LDA predicts that LaHBrI [R3m] has a me* of 1.06 m_e.
HSE06 predicts that Rb2AcLaSe4 (rubidium actinium lanthanum selenide) [P2/m] (remark: doubtful) has a me* of 0.56 m_e.
PBEsol predicts that LiZn2GaO4 (lithium zinc gallium oxide) [I-42m] has a me* of 0.27 m_e.
PBEsol predicts that SrTiF6 (strontium titanium fluoride) [R-3m] has a me* of 4.43 m_e.
PBEsol predicts that GaAl2PSb2 [Imm2] has a me* of 0.18 m_e.
HSE06 predicts that Rb4AgH5 (rubidium silver hydride) [R-3m] has a me* of 0.58 m_e.
r²SCAN+D3(BJ) gives ZnAt2 [P42/nmc] a me* of 0.16 m_e.
r2SCAN gives MgLu2O4 (magnesium lutetium oxide) [Cmce] a me* of 0.38 m_e.
MS-PBEl predicts that Mg2CdS2Se [Cmc21] has a me* of 0.25 m_e.
LAK gives ordered BaMg2PSb0.5As0.5 [I4mm] a me* of 0.34 m_e.
vdW-DF3-opt2 predicts that Ag2ScBO4 [I-4] has a me* of 0.49 m_e.
revTPSS gives MgSeO4 [I-4] a me* of 0.72 m_e.
r2SCAN predicts that HfTiZrNi4Sb4 [I-4] (remark: doubtful: two programs disagree under PBEsol) has a me* of 0.90 m_e.
AM05 predicts that Sr2SiO4 [I4/mmm] has a me* of 0.53 m_e.
vdW-DF3-opt1 gives Pb2SbAsO4I2 [Amm2] a me* of 0.30 m_e.
PBEsol predicts that BaMoO4 (barium molybdenum oxide) [P21/m] (remark: doubtful) has a me* of 3.27 m_e.